Computed values

* Tl$_{3}$NSe$_{2}$S (No. 8): GGA-PBEsol (remark: doubtful: it includes the strain energy of another functional's geometry) enthalpy of mixing ΔH$_{mix}$ from the R3m end members Tl$_{3}$NSe$_{3}$ and Tl$_{3}$NS$_{3}$ -2.298 meV/atom